At the DFT-PBEsol level, Mg2ScSn in P4/mmm shows a Debye temperature Θ_D from the average sound velocity of 390.2 K.
In the lab, TaB2 (P6/mmm) shows a Debye temperature of 452 K (calorimetric, low temperature, acoustic modes only convention, low-temperature heat capacity). At the BEEF-vdW level, TaB2 (tantalum diboride) in Pmmn shows a Debye temperature Θ_D from the average sound velocity of 586.1 K.
At the PET-OMAD-S (machine-learned potential) level, SrCN2 in C2/m shows a Debye temperature Θ_D from the average sound velocity of 278.5 K.
At the DFT (LDA) level, Fe2AlSi in P4/mmm shows a Debye temperature Θ_D from the average sound velocity of 703.8 K.
As measured, Zn2SiO4 (willemite, R-3) has a Debye temperature of 815 K (298 K, calorimetric, effective value from heat capacity at room temperature). According to AM05+U, Zn2SiO4 in I-42m has a Debye temperature Θ_D from the average sound velocity of 451.3 K.
According to DFT-HSE06, ScMgAl in Imma has a Debye temperature Θ_D from the average sound velocity of 514.4 K.
According to DFT (LDA), WRh in P4/mmm has a Debye temperature Θ_D from the average sound velocity of 448.4 K.
At the rVV10 level, Ba2SrSiCl2 in Immm shows a Debye temperature Θ_D from the average sound velocity of 193.8 K.
At the DFT-PBEsol level, TaWMoRh in P4mm shows a Debye temperature Θ_D from the average sound velocity of 331.3 K.
At the DFT-PBEsol level, Sr3Sc4O9 in R-3 shows a Debye temperature Θ_D from the average sound velocity of 535.0 K.
At the PET-OMAD-S (machine-learned potential) level, In3NP2 in Imm2 shows a Debye temperature Θ_D from the average sound velocity of 307.0 K.
At the DFT-PBEsol level, TiNbSi2 in Pmc2_1 shows a Debye temperature Θ_D from the average sound velocity of 588.3 K.
In the lab, InCuS2 (chalcopyrite, I-42d) shows a Debye temperature of 264 K. According to DFT-PBEsol, CuAu-type InCuS2 has a Debye temperature Θ_D from the average sound velocity of 284.9 K.
According to WC, CsYIn2Br6 in R3 has a Debye temperature Θ_D from the average sound velocity of 71.33 K.
At the DFT-PBEsol level, Na3Mg2BiO6 in C2/m shows a Debye temperature Θ_D from the average sound velocity of 515.1 K.
At the DFT-PBEsol level, YSc2InN4 in Cmmm shows a Debye temperature Θ_D from the average sound velocity of 642.7 K.